Compound	Case	Functional	Remark	Mean energy of the majority-spin Sb p level in the valence band (above the valence band edge) [eV]	Bottom of the majority-spin Sb p level in the valence band (above the valence band edge) [eV]	Top of the majority-spin Sb p level in the valence band (above the valence band edge) [eV]	Filling of the majority-spin Sb p level in the valence band [%]	Share on Sb of the majority-spin Sb p level in the valence band [%]
hexagonal SiC (4H, P6₃mc) with 3.0×10²¹ Sb atoms/cm³ occupying 6.25% of the C positions	ordered array of neutral impurities on hexagonal (h) sites, 4 nearest-neighbor Si, pure host's r2SCAN lattice, local symmetry 3m, spin-orbit coupling neglected	HSE06 on r2SCAN geometries	not checked against measurements; another form is close in energy, and other methods may prefer it; the valence band edge is ill-defined	-0.010	-0.270	0.050	100	40